Simulation summary

At the HSE06 level, Ge1 Mg1 S3 (space group R-3) shows a calculated direct band gap of 2.080 eV and a harmonic mean of the directional hole effective masses of 0.630 m0.